{"compound": "(211) surface of antipolar orthorhombic (Pbca) ZrO2", "system": "long axis a, bare, lowest termination found", "method": "r2SCAN+rVV10", "remark": "not checked against measurements", "surface energy [J/m²]": 1.48}